Calculated properties

* rhombohedral ordered PbS₀.₂₅Se₀.₅Te₀.₂₅ (R3m), at 1.5 GPa: DFT-PBEsol (remark: without LO-TO splitting) top zone-centre optical mode 202 cm⁻¹
* HfSnPtSe6 (R3), +2.4% biaxial strain in the (0001) plane, other dimensions held: PET-OMat-S+D3(BJ) (machine-learned potential) (remark: without LO-TO splitting) top zone-centre optical mode 213 cm⁻¹